DFT results

ordered Hf0.5Zr1.5VRe3 (space group P3m1, No. 156) was studied in DFT (PBE), where its formation enthalpy equals -0.39 eV per atom.
Ba2RuSnO6 (space group Fm-3m, No. 225) was studied in r2SCAN meta-GGA (remark: doubtful: it includes the strain energy of another functional's geometry), where its formation enthalpy equals -2.19 eV per atom.
Within rev-vdW-DF2, ordered Si0.25Ge0.75 (space group P3m1, No. 156) is found to have a formation enthalpy of 0.05 eV per atom.
Within DFT (PBE), Li3Cu (space group Pm-3m, No. 221) is found to have a formation enthalpy of 0.01 eV per atom.
AuCuSn8 (space group C222) was studied in SevenNet-l3i5 (machine-learned potential), where its formation enthalpy equals -0.03 eV per atom.
TaWMoP3 (space group Cm, No. 8) was studied in r2SCAN meta-GGA (remark: doubtful: it includes the strain energy of another functional's geometry), where its formation enthalpy equals -0.69 eV per atom.
CsSrCl3 (space group Cm, No. 8) was studied in LAK (remark: doubtful), where its formation enthalpy equals -2.68 eV per atom.
Within SevenNet-l3i5 (machine-learned potential), ordered Sn0.25Ge0.5Si0.25O2 (space group P2, No. 3) is found to have a formation enthalpy of -1.76 eV per atom.